{"formula": "CsRbH2", "sg": "R-3m", "xc": "MACE-MPA-0 (machine-learned potential)", "VRH shear modulus G [GPa]": 8.92, "Young's modulus (Voigt–Reuss–Hill average) [GPa]": 22.39, "elastic constant C11 [GPa]": 25.94, "elastic constant C12 [GPa]": 9.09, "elastic constant C13 [GPa]": 10.26, "elastic constant C33 [GPa]": 26.34}
{"formula": "CsCl-type AlRu(110) surface", "case": "6.3 Å film", "xc": "revPBE", "work function Φ [eV]": 4.60}
{"formula": "HfSiC2", "sg": "P1", "case": "N substituting for C (site 6 of 8), 1 in 16", "xc": "PET-OMat-S (machine-learned potential)", "substitutional energy [eV]": -2.39}
{"formula": "MgTe(10-10) surface", "sg": "#186", "case": "4.0 Å film", "xc": "SevenNet-l3i5 (machine-learned potential)", "γ_surf [J/m2]": 0.22}
{"formula": "SnBi2GeO7", "sg": "#74", "xc": "rSCAN", "average electron effective mass [m0]": 0.42}
{"formula": "ordered Sn1.5Ge1.5N4", "sg": "#166", "case": "Sn_Ge[0] center, 28-atom cell", "xc": "HSE06@PBE", "calculated largest energy gap near the Fermi level [eV]": 2.018, "calculated ε(lowest unoccupied) − ε(highest occupied) [eV]": 2.018}
{"formula": "ordered Si1.5Ge0.5C(010) surface", "sg": "#9", "case": "10.1 Å film", "xc": "PET-OMat-S (machine-learned potential)", "γ_surf [J/m2]": 1.35}
{"formula": "ordered AlSb0.5As0.5", "sg": "#115", "case": "Ge_As center, 1 in 8", "xc": "GGA-PBEsol", "substitutional energy [eV]": 1.36}
{"formula": "Au2O3(010) surface", "sg": "#43", "case": "6.4 Å film", "xc": "r²SCAN", "nearest-neighbor distance averaged over all atoms [Å]": 1.971, "geometric slab thickness excluding atomic radii [Å]": 5.209, "shortest interatomic distance [Å]": 1.945}
{"formula": "alpha-PbO2-type SnO2", "sg": "Pbcn", "case": "In substituting for Sn, 1 in 8", "xc": "BLYP", "total magnetization of the cell [μB]": 1, "maximum spin magnetic moment on a single atom [μB]": 0.100}
{"formula": "W2Te3S", "case": "sheet", "xc": "PET-OMat-S (machine-learned potential)", "ΔE_mix vs. isostructural 2D WTe2 and 2D WS2 [meV/atom]": 9.648}
{"formula": "La2GaAlO6", "sg": "R-3", "xc": "LDA", "average electron effective mass [m0]": 1.23}
{"formula": "Zr2HfS6(11-20) surface", "sg": "#164", "case": "4.7 Å film", "xc": "LDA", "γ_surf [J/m2]": 0.23}
{"formula": "LiNaSe(110) surface", "sg": "#216", "case": "9.2 Å film", "xc": "SCAN", "remark": "doubtful: the cells may differ in a second way, such as a distortion that only some of them made, so their differences needn't come from the stated change", "conduction band minimum below the vacuum level [eV]": 1.77}
{"formula": "In2NP(11-20) surface", "sg": "#156", "case": "5.8 Å film", "xc": "r²SCAN", "conduction band minimum below the vacuum level [eV]": 4.56}
{"formula": "TiZrHf2S8", "sg": "#12", "case": "atomically thin sheet, 1 layer", "xc": "PBE+D3(BJ)", "hole conductivity effective mass (directional harmonic mean) [m0]": 0.227}